Simulation summary

Cu₃Al(100) on a rhombohedral CuAlO₂(011̄2) substrate by r2SCAN+rVV10 -> shortest interatomic distance across the interface 1.89 Å, interface dipole Δ 0.65 eV
substitutional P on the Si site at the PtSi(110)/Si(111) interface, 0.65×10¹⁴ atoms/cm² by r²SCAN (remark: an idealized interface; this method failed its lab check) -> energy of segregation from the silicon interior to the interface -0.54 eV, ΔE_seg (PtSi bulk → interface) -1.21 eV